DFT results

| formula | case | method | remark | minimum E_seg with respect to an equivalent bulk RuAl site (negative if bound) [eV] |
|---|---|---|---|---|
| substitutional Ni on the Ru site at the Σ7(321)[-111] symmetric tilt grain boundary in CsCl-type RuAl | areal solute density 1.0 atoms/nm² | r2SCAN | not checked against measurements | -0.52 |